Calculated properties

According to DD-PBE0 on HSE06 geometries, $\mathrm{Tc_{Zr}}$ in monoclinic O$_{2}$Zr (space group P2$_{1}$/c) (charge +1, spin 1, about C1 symmetry, nucleus: Zr with 7 O at 2.04 to 2.28 Å, 3.43 Å from the atom with the most spin) (remark: not checked against measurements) has a C$_{Q}$(⁹¹Zr) of -23.8 MHz.